1. Ta6O (No. 12), ε_biax = +2.4% in the (001) plane: HSE06 hybrid DFT DOS within ~0.2 eV of EF 0.388 states/eV per atom, elastic strain energy 18.79 meV/atom, average in-plane stress (tensile positive) 7.592 GPa
2. NbNi3Al4 (No. 6): GGA-PBEsol DOS within ~0.2 eV of EF 0.718 states/eV per atom, Voigt–Reuss–Hill shear modulus 54.18 GPa, isotropic Young's modulus in the Voigt–Reuss–Hill (VRH) scheme 145.0 GPa, isotropic Poisson ratio (VRH) 0.338, longitudinal sound velocity vl (polycrystalline) 6.133 km s⁻¹, transverse wave speed cT in a polycrystalline solid 3.033 km s⁻¹
3. ordered Hf0.8Zr0.2 (No. 87), fixed Sc4Zr cell: HSE06 hybrid DFT DOS within ~0.2 eV of EF 1.044 states/eV per atom
4. MoAlC (No. 129), fixed NbAlC cell: r2SCAN meta-GGA DOS within ~0.2 eV of EF 0.468 states/eV per atom, Drude plasma energy ħω_p averaged over directions 6.080 eV, unscreened plasma energy in the basal plane 7.187 eV, ħω_p,c 2.758 eV, mean ρ0 × λ over crystal directions 8.864 10⁻¹⁶ Ω m², ρλ perpendicular to the c-axis 6.453 10⁻¹⁶ Ω m²
5. Mo6AgNi (No. 200): r2SCAN meta-GGA (remark: doubtful) DOS within ~0.2 eV of EF 0.908 states/eV per atom
6. Sc2N (No. 186), +3.6% equibiaxial strain in (11-20), other strain components zero: GGA-PBEsol DOS within ~0.2 eV of EF 0.938 states/eV per atom, elastic strain energy 29.22 meV/atom, average in-plane stress (tensile positive) 7.497 GPa
7. VMoSi2C4 (No. 156), fixed WMoSi2C4 cell: GGA-PBEsol DOS within ~0.2 eV of EF 0.398 states/eV per atom
8. NbMoSe3Te (No. 156), ε_biax = -2% in the (0001) plane: r²SCAN+D3(BJ) DOS within ~0.2 eV of EF 0.524 states/eV per atom, elastic strain energy 11.07 meV/atom, average in-plane stress (tensile positive) -4.055 GPa
9. Nb3Pb (No. 63): HSE06 hybrid DFT DOS within ~0.2 eV of EF 0.603 states/eV per atom
10. Mo2AlRh (No. 139): DFT-LDA DOS within ~0.2 eV of EF 0.590 states/eV per atom, mean Fermi velocity ⟨vF⟩ 5.500 10⁵ m/s
11. ordered AgGaS0.5Se1.5 (No. 160), fixed In2Ga2SSe3 cell: BEEF-vdW DOS within ~0.2 eV of EF 0.831 states/eV per atom
12. WNi3 (I4/mmm): HSE06 hybrid DFT DOS within ~0.2 eV of EF 0.500 states/eV per atom, mean Fermi velocity ⟨vF⟩ 4.238 10⁵ m/s
13. Re3Si4 (No. 139): AM05 DOS within ~0.2 eV of EF 0.397 states/eV per atom
14. Cd3Sn2Te5 (No. 12): r²SCAN+SOC DOS within ~0.2 eV of EF 0.186 states/eV per atom
15. FeSnF6 (R-3): PBEsol+SOC DOS within ~0.2 eV of EF 0.644 states/eV per atom, maximum local spin moment 3.678 μB, maximum absolute m_orb over all atomic sites 0.184 μB
16. MgLaPd2Ge (No. 119): DFT-LDA DOS within ~0.2 eV of EF 0.651 states/eV per atom
17. bcc tantalum metal, uniaxial strain ε = +1.2% along [111]: AM05+SOC DOS within ~0.2 eV of EF 1.378 states/eV per atom, mean Fermi velocity ⟨vF⟩ 5.847 10⁵ m/s, elastic strain energy 1.358 meV/atom, axial stress under uniaxial loading (tensile positive) 2.249 GPa
18. Pd2AgZn (No. 123), fixed Au2AgZn cell: HSE06 hybrid DFT DOS within ~0.2 eV of EF 0.206 states/eV per atom
19. GeTe (Cmcm): DFT-LDA DOS within ~0.2 eV of EF 0.251 states/eV per atom, mean Fermi velocity ⟨vF⟩ 4.560 10⁵ m/s
20. InB2AlSb4 (R3m): AM05 DOS within ~0.2 eV of EF 0.151 states/eV per atom
21. RuGe2 (C2/m), +1% uniaxial strain along [100], other dimensions held: BLYP DOS within ~0.2 eV of EF 0.332 states/eV per atom, elastic strain energy 1.046 meV/atom, axial stress under uniaxial loading (tensile positive) 2.116 GPa
22. L12 Pt3Pb (No. 221): rSCAN DOS within ~0.2 eV of EF 0.275 states/eV per atom, mean Fermi velocity ⟨vF⟩ 3.014 10⁵ m/s
23. hexagonal nickel monoantimonide: optB88-vdW DOS within ~0.2 eV of EF 0.569 states/eV per atom, mean Fermi velocity ⟨vF⟩ 6.281 10⁵ m/s
24. Sr2Cu (No. 58): HISS DOS within ~0.2 eV of EF 0.627 states/eV per atom, Voigt–Reuss–Hill shear modulus 9.35 GPa, isotropic Young's modulus in the Voigt–Reuss–Hill (VRH) scheme 23.76 GPa, isotropic Poisson ratio (VRH) 0.271, longitudinal sound velocity vl (polycrystalline) 3.084 km s⁻¹, transverse wave speed cT in a polycrystalline solid 1.728 km s⁻¹